Computed values

When the 108 O atoms in indium gallium oxide (amorphous, 3 In per 1 Ga) (defect-free, quenched sample 5) is calculated with r2SCAN with semicore states (remark: such values missed their lab check; a learned potential made the glass), the ¹⁷O C_Q magnitude averaged over all sites is 3.13 MHz, the average magnitude of C_Q(¹⁷O) for the 41 O atoms bonded to 3 metals is 4.53 MHz and the average magnitude of C_Q(¹⁷O) for the 66 O atoms bonded to 4 metals is 2.29 MHz.

We ran r2SCAN with semicore states on non-crystalline In–Ga–Zn oxide with [In]:[Ga]:[Zn] = 5:1:3 (defect-free) (remark: such values missed their lab check; a learned potential made the glass) and found that its mean ¹⁷O QCC magnitude (C_Q, average of 6 quenched configurations) is 2.99 MHz, its average magnitude of the ¹⁷O quadrupole coupling constant C_Q, lowest of 6 melt-quenched structures is 2.79 MHz, its largest site-averaged ¹⁷O C_Q magnitude among 6 quenched models is 3.10 MHz, its 1σ sample-to-sample spread in the mean absolute ¹⁷O quadrupolar coupling constant C_Q across 6 quenched samples is 0.12 MHz, its mean magnitude of the ⁶⁷Zn nuclear quadrupole coupling constant C_Q, averaged over 6 quenched samples is 21.4 MHz and its mean size of the quadrupole coupling C_Q of ⁶⁷Zn, lowest of 6 quenched samples is 20.2 MHz.

We ran LAK on r2SCAN geometries on the 108 O atoms in indium gallium oxide (amorphous, 1 In per 1 Ga) (defect-free, quenched sample 7) (remark: such values missed their lab check; a learned potential made the glass) and found that its ¹⁷O C_Q magnitude averaged over all sites is 4.07 MHz, its average magnitude of C_Q(¹⁷O) for the 79 O atoms bonded to 3 metals is 4.63 MHz and its average magnitude of C_Q(¹⁷O) for the 29 O atoms bonded to 4 metals is 2.56 MHz.

We ran r2SCAN with semicore states on the 91 O atoms in non-crystalline In–Ga–Zn oxide with [In]:[Ga]:[Zn] = 2:1:2 (defect-free, quenched sample 5) (remark: such values missed their lab check; a learned potential made the glass) and found that its ¹⁷O C_Q magnitude averaged over all sites is 3.42 MHz, its average magnitude of C_Q(¹⁷O) for the 38 O atoms bonded to 3 metals is 4.55 MHz and its average magnitude of C_Q(¹⁷O) for the 53 O atoms bonded to 4 metals is 2.61 MHz.